Computed values

At the HSE06@PBE level, an atomically thin sheet of GeTe (+2% biaxial strain in its plane) shows an ionization energy of 4.7 eV.
At the AM05 level, an atomically thin sheet of GaSe (+1.2% biaxial strain in its plane) shows an ionization energy of 5.7 eV.
At the HSE03 level, a sheet of MoO3 shows an ionization energy of 9.4 eV.
At the rSCAN level, an atomically thin sheet of GaTe shows an ionization energy of 5.6 eV.
At the HSE03 level, an atomically thin sheet of SnCl$_{2}$ shows an ionization energy of 7.1 eV.
At the HSE06 level, a sheet of W2S3Se (-1% biaxial strain in its plane) (remark: doubtful) shows an ionization energy of 6.1 eV.
At the PBE level, an atomically thin sheet of BiSbTe$_{3}$ (+1% biaxial strain in its plane) shows an ionization energy of 5.2 eV.
At the HSE06@PBE level, an atomically thin sheet of ordered InTe0.25Se0.25S0.5 (uniaxially strained in-plane by +2%, normal to a shortest lattice vector) (remark: doubtful) shows an ionization energy of 6.3 eV.
According to HSE06@PBE, an atomically thin sheet of Ga$_{2}$SeS (remark: doubtful) has an ionization energy of 6.7 eV.
At the revPBE level, a sheet of Mg2SiSe6S (remark: doubtful) shows an ionization energy of 5.9 eV.
According to PBEsol, an atomically thin sheet of In$_{3}$Al$_{2}$GaSe$_{6}$ (on the lattice of In3Al2GaS6) (remark: doubtful) has an ionization energy of 5.5 eV.
At the PBE level, a sheet of MoSTe (remark: doubtful) shows an ionization energy of 4.4 eV.
According to HSE06@PBE, an atomically thin sheet of W$_{3}$S$_{4}$Se$_{2}$ (remark: doubtful) has an ionization energy of 5.5 eV.
At the PBEsol level, an atomically thin sheet of CrOI (remark: not the ground state) shows an ionization energy of 4.6 eV.
According to LAK, a sheet of SnGeSe2 (+1.2% biaxial strain in its plane) (remark: doubtful: the k-points may have missed a band edge, or a crossing of bands) has an ionization energy of 5.0 eV.
At the PBE+D3(BJ) level, a sheet of SnBiSbTe4 (remark: doubtful) shows an ionization energy of 4.9 eV.
According to HSE06@PBE, a sheet of In4Te2SeS (-0.75% uniaxial strain along a shortest lattice vector) (remark: doubtful) has an ionization energy of 5.6 eV.
According to HSE06@PBE, a sheet of AlSe (-0.75% uniaxial strain along a shortest lattice vector) has an ionization energy of 5.5 eV.
At the HSE06 level, an atomically thin sheet of GeTiO$_{3}$ shows an ionization energy of 6.3 eV.
At the SCAN level, an atomically thin sheet of ZnAl$_{2}$S$_{4}$ shows an ionization energy of 5.3 eV.
At the PBE level, a sheet of ZrSnS4 (+2% uniaxial strain in its plane, at right angles to a shortest lattice vector, other dimensions held) shows an ionization energy of 6.6 eV.
According to PBEsol, an atomically thin sheet of Mo$_{2}$S$_{3}$Se (remark: doubtful) has an ionization energy of 5.6 eV.
At the r²SCAN+D4 level, an atomically thin sheet of InGaS$_{2}$ (on the lattice of InGaSe2) (remark: doubtful) shows an ionization energy of 6.4 eV.
At the LDA level, an atomically thin sheet of GeSe shows an ionization energy of 4.4 eV.
At the PBE level, an atomically thin sheet of MoS$_{2}$ (+0.8% uniaxial strain in its plane, at right angles to a shortest lattice vector) shows an ionization energy of 5.9 eV.
According to PBEsol, an atomically thin sheet of In$_{6}$Te$_{3}$SeS$_{2}$ (remark: doubtful) has an ionization energy of 5.6 eV.
According to PBEsol, an atomically thin sheet of HfSn$_{3}$Se$_{6}$S$_{2}$ (-0.75% biaxial strain in its plane) has an ionization energy of 6.0 eV.
At the HSE06@PBE level, a nanosheet of aluminium trichloride (AlCl3) (biaxial in-plane strain ε = +2%) shows an ionization energy of 9.0 eV.
According to HSE03, an atomically thin sheet of MoSe$_{2}$ (+0.5% uniaxial strain along a shortest lattice vector) has an ionization energy of 5.6 eV.
At the HSEsol level, a sheet of GeSb2Se4 (-1% uniaxial strain in its plane, at right angles to a shortest lattice vector) (remark: doubtful) shows an ionization energy of 5.1 eV.
According to r2SCAN, an atomically thin sheet of InGaTe$_{2}$ (remark: doubtful) has an ionization energy of 5.6 eV.
According to RPBE, a sheet of NbMo2ReS8 (+2% biaxial strain in its plane) has an ionization energy of 5.4 eV.